First-principles data

compound  symmetry  case  theory  remark  net spin on the atom (in its Voronoi cell) [electrons]
m-HfO2  -  complex formed by a Nb dopant on a Hf site and a Zr dopant on a Hf site (Nb_{Hf}–Zr_{Hf}), charge 0, spin 1/2, about C1 symmetry, nucleus: Hf with 7 O at 2.05 to 2.25 Å, 3.45 Å from the atom with the most spin  PBEsol on HSE06 geometries  -  0.009
4H-SiC  P63mc  interstitial Ag, 4H polytype, charge 0, spin 1/2, about Cs symmetry, nucleus: Si with 4 C at 1.87 to 1.90 Å and 1 Si at 2.55 Å, 2.55 Å from the atom with the most spin, mean of 2 alike  r²SCAN on HSE06 geometries  this charge is never the stable one  0.037
C  Fd-3m  Ni on C's site, charge +1, spin 1/2, about C2v symmetry, nucleus: C with 4 C at 1.53 to 1.55 Å, 3.84 Å from the atom with the most spin, mean of 4 alike  r²SCAN on HSE06 geometries  -  0.016
monoclinic ZrO2  -  complex formed by a F dopant on an O site and a Ti dopant on a Zr site (F_{O}–Ti_{Zr}), charge -1, spin 1, on the O site with 3 Zr at a mean 2.09 Å, about C1 symmetry, nucleus: F with 2 Zr at 2.15 to 2.26 Å and 1 Ti at 2.20 Å, part of the defect, 2.2 Å from the atom with the most spin  PBEsol on HSE06 geometries  -  0.020
zinc-blende GaP  F-43m  Ru on Ga's site, charge -1, spin 1, about C3v symmetry, nucleus: Ga with 4 P at 2.34 to 2.37 Å, 3.85 Å from the atom with the most spin, mean of 6 alike  DD-PBE0 on HSE06 geometries  the ground state is unsure  0.030
Si-I  -  complex formed by a substitutional Se dopant and interstitial H (Se_{Si}–H_{i}), charge 0, spin 1/2, about C3v symmetry, nucleus: Si with 4 Si at 2.35 to 2.36 Å, 5.84 Å from the atom with the most spin, mean of 3 alike  DD-PBE0 on HSE06 geometries  the cell is far too small for this state  0.004